DFT results

## isolated neutral F–Te diatomic system, lowest electronic state found, head-on collision, by centre-of-mass energy
scalar-relativistic PBE0 results
remark: not checked against measurements
distance of closest approach at 1 eV: 1.493 Å
distance of closest approach at 3 eV: 1.440 Å
distance of closest approach at 10 eV: 1.323 Å
distance of closest approach at 30 eV: 1.162 Å
distance of closest approach at 100 eV: 0.943 Å
distance of closest approach at 300 eV: 0.709 Å

## AlN(0001) with 75% of the surface Al atoms bearing NH2 and 25% bearing NH3, reaction N-H* + MoO2Br2 → N-MoO2Br* + HBr, 1.00 nm² cell
rev-vdW-DF2//r²SCAN+rVV10 results
remark: r2SCAN+rVV10 missed its lab check on barriers; the polar slab has an unscreened field
energy of the transition state with respect to the separated reactants: -0.06 eV

## Ca-Si codoped zincblende AlN with 16.7% and 16.7% of the cations replaced, respectively, stress-free, one quasi-random Al32Ca8Si8N48 cell
r2SCAN results
remark: not checked against measurements
cell length a: 4.473 Å

## a-SiO2 with an OH site density of 4.1 sites/nm², reaction C4H10O3P* + H* → BuPO3H2 at a full inhibitor layer of butylphosphonic acid (bound by BuPO3H2 + OH* → PC4H10O3* + H2O; 3.4 per nm²), 1.45 nm² cell
transition-state theory on optB88-vdW//r²SCAN+rVV10 results
remark: r2SCAN+rVV10 missed its lab check on layers' densities and losses; one patch of a glass that a learned potential made; other bonds change too; the loss may only thin the layer; the slab has a lower form
common logarithm of the net per-site reaction rate in s⁻¹ at 150 °C, competition from other reactions ignored: -23.4
common logarithm of the net per-site reaction rate in s⁻¹ at 250 °C, competition from other reactions ignored: -14.9
common logarithm of the net per-site reaction rate in s⁻¹ at 350 °C, competition from other reactions ignored: -9.1
common logarithm of the net per-site reaction rate in s⁻¹ at 450 °C, competition from other reactions ignored: -5.0

## a-WO3 surface (4.1 OH nm⁻²) representing the native oxide of tungsten, MoO2Cl2 adsorbed on a full inhibitor layer of acetic acid (bound by AcOH + OH* → C2H3O2* + H2O; 3.4 per nm²), 1.46 nm² cell
ωB97M-V//r²SCAN+rVV10 results
remark: not checked against measurements; one patch of a glass that a learned potential made
adsorption energy for molecular (undissociated) adsorption, negative if favourable: -0.94 eV

## bond scission in adsorbed PH2 yielding PH* + H* on the Ni/Si termination of NiSi(010) (Miller indices for b < a < c)
RPBE//rev-vdW-DF2 results
energy barrier for the surface reaction from the adsorbed initial state: 0.21 eV

## polar orthorhombic (Pca21) ZrO2 with Zn on 9.38% of the cation sites and compensating vacancies on 4.69% of the O sites, stress-free, one quasi-random Zr29Zn3O61 cell, single domain, axis 1 the long one and 3 along the polarization as counted from fluorite
LDA results
remark: not checked against measurements
elastic stiffness coefficient c44 (Voigt notation): 60 GPa
elastic stiffness coefficient c55 (Voigt notation): 71 GPa
elastic stiffness coefficient c66 (Voigt notation): 89 GPa

## H interstitial defect near the Al2O3–GaN(0001) interface, 0.8 Å into the GaN from interface 2, the N face, (000-1), of GaN against Al2O3, bonded to 1 N at charge +1, bonded to 3 Al at charge -1, Fermi level at the VBM of GaN, against H2 molecules
HISS results
remark: one site in one model; the H stays a proton, with its electrons on the stack's own atoms; not checked against measurements
formation energy (q = 0): 2.58 eV

## 3C-SiC [F-43m], vacancy of C next to a vacancy of C, 3C polytype, charge +1, spin 1/2, about Cs symmetry, nucleus: C with 4 Si at 1.87 to 1.90 Å, 1.87 Å from the atom with the most spin, mean of 2 alike, the higher in isotropic coupling's size of 2 such
HSE06 results
smallest-magnitude principal value of the ¹³C hyperfine tensor: 20.9 MHz
A(¹³C) principal value (second largest in magnitude): 21.2 MHz
largest-magnitude principal value of the ¹³C hyperfine tensor: 38.2 MHz
core polarisation term of the ¹³C isotropic HFCC: -5.62 MHz

## isolated neutral Cr–Cu diatomic system, lowest electronic state found, head-on collision, by centre-of-mass energy
scalar-relativistic CCSD(T) results
remark: not checked against measurements; less sure, as one determinant describes the pair poorly
distance of closest approach at 1 eV: 1.780 Å
distance of closest approach at 3 eV: 1.652 Å
distance of closest approach at 10 eV: 1.433 Å
distance of closest approach at 30 eV: 1.198 Å
distance of closest approach at 100 eV: 0.941 Å

## amorphous SiOCN containing 11 atomic percent hydrogen (modeled as Si40O40N18C10H14), one HCl molecule, at one cell's bottleneck, in a ring of 8 Si, 1 C, 2 N and 5 O atoms, centred 2.19 Å from the nearest atom of the undisturbed glass, closest contact H to H 2.09 Å
r²SCAN+rVV10 results
remark: not checked against measurements; the glass is a bond-switching model; for the intact gas, which may also react with the glass
bottleneck energy of the easiest permeation path through the glass, relative to the permeant in vacuum: 0.46 eV
migration barrier from the lowest-energy site to the highest saddle point on the most favorable path through the glass: 0.97 eV
zero-point contribution to the permeation barrier: 0.07 eV

## Al(CH3CH(CH2)CH3)2(Cp)* → Al(CH3CH(CH2)CH3)2* + (Cp)* on the Al/Rh-terminated RhAl(110) surface
r²SCAN+rVV10//rev-vdW-DF2 results
remark: this method puts whole depositions too far uphill
ΔE_rxn (species adsorbed separately): -0.27 eV

## rock-salt magnesium oxide, Y substitutional on Mg (YMg), charge +1, no free-carrier scattering, 1e20 defects/cm³
HSE06 (partly with r²SCAN force constants) + T-matrix and Boltzmann transport results
remark: the same calculation in r2SCAN missed its lab check on dopants that give free carriers
lattice thermal conductivity at 300 K with defect scattering from the mass difference only: 45.5 W/(m·K)

## gaseous CoBr(CO)3, name: bromotricarbonylcobalt
binary-encounter-Bethe (BEB) theory on Hartree-Fock orbitals with an ωB97M-V threshold results
remark: not checked against measurements; Hartree-Fock's electronic state may differ from DFT's; a ground state's spin is unsure
Maxwellian electron-impact ionization rate coefficient at Te = 2 eV: 3.8e-16 m³/s
Maxwellian electron-impact ionization rate coefficient at Te = 3 eV: 2.8e-15 m³/s
Maxwellian electron-impact ionization rate coefficient at Te = 5 eV: 1.7e-14 m³/s
Maxwellian electron-impact ionization rate coefficient at Te = 10 eV: 8.7e-14 m³/s

## cubic iridium [Fm-3m], freestanding 1.09-nm-thick (110)-oriented thin film, 8 atomic layers, with 9.5 H atoms/nm² adsorbed in an ordered layer on the top face, 300 K, current along [001]
RPBE on rescaled r²SCAN geometries results
remark: not checked against measurements; for the clean film: a lower magnetic state may have been missed; for the clean film: functionals differ widely on its moments
G_bal/G_bal,clean along the same crystal direction: 0.756

## gaseous NbOCl, name: chlorooxoniobium
ωB97M-V//ωB97X-D3(BJ) results
niobium 4d content of the orbital vacated by vertical electron removal: 84 %
chlorine 3p content of the orbital vacated by vertical electron removal: 9 %
ionized-orbital character not attributable to occupied free-atom shells (vertical ionization): 6 %
r_rms of the orbital vacated on vertical ionisation: 1.4 Å

## gas-phase dissociation Si2H5(NiPr2) → SiH3SiH2NCH(CH3)2 + iPr, parent molecule: (diisopropylamino)disilane
PBE0-D3(BJ)//ωB97X-D3(BJ) results
remark: not checked against measurements
bond dissociation energy at 0 K: 3.24 eV

## zinc-blende aluminum phosphide, Mo interstitial (Mo_i), in the growth that favours it most, with chemical potentials relative to the elements of -0.32 eV for Mo
r²SCAN with HSE06 band edges results
remark: a lower state may be missing; an unsure finite-size correction; not checked against measurements
ΔEf(q = +3) with the Fermi energy at the VBM: 1.14 eV

## the gas-phase ion-pair formation e⁻ + SiFClBr2 → SiClBr2⁺ + F⁻ + e⁻
PBE0-D3(BJ)//ωB97X-D3(BJ) results
remark: not checked against measurements
Eth (thermochemical, 0 K): 10.73 eV

## a-Al2O3 with an OH site density of 7.2 sites/nm², reaction [CH3S]* + MoO2Cl2 → Cl* + [CH3S]MoO2Cl at a full inhibitor layer of methanethiol (bound by MeSH + OH* → CH3S* + H2O; 4.5 per nm²), 1.11 nm² cell
optB88-vdW//r²SCAN+rVV10 results
remark: not checked against measurements; one patch of a glass that a learned potential made; the slab has a lower form
reaction energy from the separated reactants to the adsorbed products: -1.07 eV
overall energy change of reaction from isolated reactants to isolated products: -0.29 eV

## free-standing Hf0.5Zr0.5O2 slab (parent phase: non-polar orthorhombic Pbcn, orientation: (010), cation layers: 6), indexed on a 4.9 × 5.7 × 5.2 Å cell, Hf and Zr in alternate planes, with 1 H2O taken up on each face per 26 Å² cell
r²SCAN+rVV10 results
remark: not checked against measurements; it may have no barrier to the lower form; sensitive to the arrangement of H; only metastable
effective coordination number CN_eff for cation plane 1, starting from the termination with the higher vacuum level: 5.2
effective coordination number CN_eff for cation plane 2, starting from the termination with the higher vacuum level: 5.8
effective coordination number CN_eff for cation plane 3, starting from the termination with the higher vacuum level: 5.8
effective coordination number CN_eff for cation plane 4, starting from the termination with the higher vacuum level: 5.8
effective coordination number CN_eff for cation plane 5, starting from the termination with the higher vacuum level: 5.8
effective coordination number CN_eff for cation plane 6, starting from the termination with the higher vacuum level: 5.2

## gas-phase dissociation AlH(NEtMe2)⁺ → Al(NEtMe2)⁺ + H
ωB97M-V//ωB97X-D3(BJ) results
remark: not checked against measurements
fragmentation energy at 0 K: 1.41 eV

## bare W(110), reaction HfI4 → HfI3* + I* at a full inhibitor layer of butylphosphonic acid (bound by BuPO3H2 → PC4H10O3* + ½ H2; 5.4 per nm²), less one molecule per cell,, 1.48 nm² cell
optB88-vdW//r²SCAN+rVV10 results
remark: not checked against measurements; the inhibitors move aside, over an unknown barrier; the reference layer relaxed to a lower form
reaction energy from the separated reactants to the adsorbed products: 0.43 eV

## an isolated pair of neutral Co and Re atoms, lowest electronic state found, relative to the separate atoms
scalar-relativistic PBE0 results
remark: not checked against measurements; lacks spin-orbit coupling, which matters here
interaction energy at a separation of 1 Å: 132.6 eV
interaction energy at a separation of 1.1 Å: 78.23 eV
interaction energy at a separation of 1.2 Å: 45.65 eV
interaction energy at a separation of 1.3 Å: 26.35 eV
interaction energy at a separation of 1.4 Å: 15.09 eV
interaction energy at a separation of 1.5 Å: 8.624 eV